the gas-phase addition WO2Cl2 + SiH2Cl2 → WO(SiH2ClO)Cl3
functional: ωB97X-D3(BJ)
Hirshfeld stockholder charge of the first reactant's tungsten atom: 0.78 e
separation between the Si and Cl atoms of the second reactant's reacting bond: 2.04 Å
Mayer bond order in reactant 2 of the Si–Cl bond involved in the reaction: 1.18
charge on the silicon centre in the second reactant by Hirshfeld partitioning: 0.35 e